Calculated properties

wurtzite aluminum nitride, Mo incorporated on the Al sublattice (Mo_{Al}), q = -1, 4 unpaired spins; DFT-r2SCAN (remark: rough, as an atom is too loosely held to be harmonic); on-site force constant of Mo along the softest direction 6.7 eV/Å²; middle eigenvalue of the on-site force-constant matrix of Mo 14.4 eV/Å²; largest eigenvalue of the on-site force-constant matrix of Mo 20.8 eV/Å²